DFT results

| Formula | Space group | Theory | Result |
|---|---|---|---|
| hexagonal Ru5Ir | P-62m | r2SCAN | Im ε_inter at ħω = 3 eV 33; Im ε_inter at ħω = 5 eV 9.1 |
| SrGa2Al6 | P4/mmm | r2SCAN | Im ε_inter at ħω = 3 eV 17; Im ε_inter at ħω = 5 eV 2.4 |
| Y3Ag2Ga | P-3m1 | r2SCAN | Im ε_inter at ħω = 3 eV 11; Im ε_inter at ħω = 5 eV 5.2 |
| monoclinic Nb2RuPd6 | C2/m | r2SCAN | Im ε_inter at ħω = 0.5 eV 91; Im ε_inter at ħω = 0.75 eV 58; Im ε_inter at ħω = 1 eV 50; Im ε_inter at ħω = 1.25 eV 45; Im ε_inter at ħω = 1.5 eV 39; Im ε_inter at ħω = 2 eV 32 |
| orthorhombic ScIrSi2 | Pnma | r2SCAN | Im ε_inter at ħω = 3 eV 19; Im ε_inter at ħω = 5 eV 12 |
| rhombohedral Ta2FeCo3 | R-3m | r2SCAN | Im ε_inter at ħω = 0.5 eV 109; Im ε_inter at ħω = 0.75 eV 76; Im ε_inter at ħω = 1 eV 47; Im ε_inter at ħω = 1.25 eV 37; Im ε_inter at ħω = 1.5 eV 34; Im ε_inter at ħω = 2 eV 28 |
| orthorhombic LiBaGe2 | Pnma | r2SCAN | Im ε_inter at ħω = 0.5 eV 7.6; Im ε_inter at ħω = 0.75 eV 4.9; Im ε_inter at ħω = 1 eV 4.2; Im ε_inter at ħω = 1.25 eV 6.7; Im ε_inter at ħω = 1.5 eV 10; Im ε_inter at ħω = 2 eV 8.4 |
| orthorhombic Ta13Nb3 | Amm2 | r2SCAN | Im ε_inter at ħω = 0.5 eV 18; Im ε_inter at ħω = 0.75 eV 7.6; Im ε_inter at ħω = 1 eV 7.0; Im ε_inter at ħω = 1.25 eV 8.0; Im ε_inter at ħω = 1.5 eV 7.8; Im ε_inter at ħω = 2 eV 6.7 |
| tetragonal YZn2Ge | P4/mmm | r2SCAN | Im ε_inter at ħω = 0.5 eV 22; Im ε_inter at ħω = 0.75 eV 20; Im ε_inter at ħω = 1 eV 19; Im ε_inter at ħω = 1.25 eV 34; Im ε_inter at ħω = 1.5 eV 40; Im ε_inter at ħω = 2 eV 29 |
| monoclinic La3Pt7Si4 | C2/m | r2SCAN | Im ε_inter at ħω = 3 eV 14; Im ε_inter at ħω = 5 eV 8.5 |
| orthorhombic CaRh2Ga3 | Cmcm | r2SCAN | Im ε_inter at ħω = 0.5 eV 79; Im ε_inter at ħω = 0.75 eV 61; Im ε_inter at ħω = 1 eV 35; Im ε_inter at ħω = 1.25 eV 22; Im ε_inter at ħω = 1.5 eV 16; Im ε_inter at ħω = 2 eV 12 |
| hexagonal Sc4CuAuC2 | P-6m2 | r2SCAN | Im ε_inter at ħω = 3 eV 13; Im ε_inter at ħω = 5 eV 4.6 |
| tetragonal Cu2Au2Sb | P4/mbm | r2SCAN | Im ε_inter at ħω = 3 eV 12; Im ε_inter at ħω = 5 eV 6.1 |
| orthorhombic Sc2AuZn | Pmmn | r2SCAN | Im ε_inter at ħω = 0.5 eV 50; Im ε_inter at ħω = 0.75 eV 68; Im ε_inter at ħω = 1 eV 28; Im ε_inter at ħω = 1.25 eV 15; Im ε_inter at ħω = 1.5 eV 13; Im ε_inter at ħω = 2 eV 12 |
| CaCu4Ag | F-43m | r2SCAN | Im ε_inter at ħω = 3 eV 8.1; Im ε_inter at ħω = 5 eV 4.3 |
| cubic YbPd3B | Pm-3m | r2SCAN | Im ε_inter at ħω = 0.5 eV 63; Im ε_inter at ħω = 0.75 eV 40; Im ε_inter at ħω = 1 eV 23; Im ε_inter at ħω = 1.25 eV 15; Im ε_inter at ħω = 1.5 eV 10; Im ε_inter at ħω = 2 eV 18 |
| tetragonal Ni7SnSb2 | I4/mmm | r2SCAN | Im ε_inter at ħω = 3 eV 9.4; Im ε_inter at ħω = 5 eV 7.4 |
| tetragonal Ba2Ag4Sn3Ge | P-4m2 | r2SCAN | Im ε_inter at ħω = 3 eV 9.1; Im ε_inter at ħω = 5 eV 6.0 |
| rhombohedral MgCu8In3 | R3m | r2SCAN | Im ε_inter at ħω = 0.5 eV 81; Im ε_inter at ħω = 0.75 eV 26; Im ε_inter at ħω = 1 eV 15; Im ε_inter at ħω = 1.25 eV 14; Im ε_inter at ħω = 1.5 eV 19; Im ε_inter at ħω = 2 eV 29 |
| orthorhombic Mg3Ni2Ga9 | Immm | r2SCAN | Im ε_inter at ħω = 0.5 eV 46; Im ε_inter at ħω = 0.75 eV 45; Im ε_inter at ħω = 1 eV 40; Im ε_inter at ħω = 1.25 eV 54; Im ε_inter at ħω = 1.5 eV 47; Im ε_inter at ħω = 2 eV 33 |
| orthorhombic ScZr2Rh | Immm | r2SCAN | Im ε_inter at ħω = 3 eV 13; Im ε_inter at ħω = 5 eV 11 |
| La6CuIn5 | Cmmm | r2SCAN | Im ε_inter at ħω = 3 eV 10; Im ε_inter at ħω = 5 eV 5.2 |
| cubic Zr4Os2C | Fd-3m | r2SCAN | Im ε_inter at ħω = 3 eV 18; Im ε_inter at ħω = 5 eV 11 |
| orthorhombic Dy2Ni3Si5 | Ibam | r2SCAN | Im ε_inter at ħω = 3 eV 15; Im ε_inter at ħω = 5 eV 11 |
| Sr2Ag3 | Cmcm | r2SCAN | Im ε_inter at ħω = 3 eV 3.7; Im ε_inter at ħω = 5 eV 3.2 |
| monoclinic IrZn4Ga | C2/c | r2SCAN | Im ε_inter at ħω = 0.5 eV 41; Im ε_inter at ħω = 0.75 eV 44; Im ε_inter at ħω = 1 eV 36; Im ε_inter at ħω = 1.25 eV 31; Im ε_inter at ħω = 1.5 eV 31; Im ε_inter at ħω = 2 eV 29 |
| orthorhombic CaCu2Zn5 | Immm | r2SCAN | Im ε_inter at ħω = 3 eV 4.8; Im ε_inter at ħω = 5 eV 4.1 |
| hexagonal Y3RuGa3Sn2 | P-62m | r2SCAN | Im ε_inter at ħω = 3 eV 19; Im ε_inter at ħω = 5 eV 8.6 |
| ZrNb2Co | P21/m | r2SCAN | Im ε_inter at ħω = 3 eV 20; Im ε_inter at ħω = 5 eV 11 |
| Ca2PdAuAs2 | P-6m2 | r2SCAN | Im ε_inter at ħω = 3 eV 9.1; Im ε_inter at ħω = 5 eV 7.8 |
| rhombohedral MnIO2 | R-3m | r²SCAN+U | Im ε_inter at ħω = 3 eV 2.8; Im ε_inter at ħω = 5 eV 2.8 |
| cubic Cs2AgPdF6 | Fm-3m | r2SCAN | Im ε_inter at ħω = 3 eV 1.2; Im ε_inter at ħω = 5 eV 0.60 |